Simulation summary

bismuth tantalum oxide (BiTa3O9) in P21/m, no. 11 by r²SCAN+rVV10 => computed Eg 3.4 eV